1. hexagonal CaCuSb (P6$_3$/mmc): r²SCAN magnetic moment 0.00 μB per atom
2. BaGa3SbO5 (P-1): r²SCAN magnetic moment 0.00 μB per atom